With DFT-LDA, we obtain for HgZnBe2S4 (#111) (-1% equibiaxial strain in (001)) an energy relative to the unstrained structure of 1.289 meV/atom and an average in-plane normal stress (+ tensile, − compressive) of -1.095 GPa.
Calculations on corundum-type In2O3 (R-3c) (+0.75% biaxial strain in the (11-20) plane) with r²SCAN yield an energy relative to the unstrained structure of 1.118 meV/atom and an average in-plane normal stress (+ tensile, − compressive) of 1.853 GPa.
Calculations on InAlP2 (P3m1) (+1.5% biaxial strain in the (0001) plane) with DFT-LDA yield an energy relative to the unstrained structure of 4.910 meV/atom and an average in-plane normal stress (+ tensile, − compressive) of 2.442 GPa.
With optPBE-vdW, we obtain for TaMnIrAl (F-43m) (+0.75% uniaxial strain along [111]) an energy relative to the unstrained structure of 0.742 meV/atom and a uniaxial stress σ (positive in tension) of 2.251 GPa.